Simulation summary

We ran PBE0 on the Al_Ge-N_O complex in quartz-type germanium oxide (remark: Al_Ge–N_O(+2) has rearranged away from the named sites; the host may rearrange around Al_Ge–N_O(+2)) and found that its (+2/+1) level relative to the valence band maximum is 1.71 eV.